compound  space group  system  theory  total magnetic moment per atom [μB/atom]
Ti2VCr2N5 (titanium vanadium chromium nitride)  R3m, #160  -  MS1  0.58
Sc3CoIn2  P4/mmm  at 15 GPa  PBEsol  0.00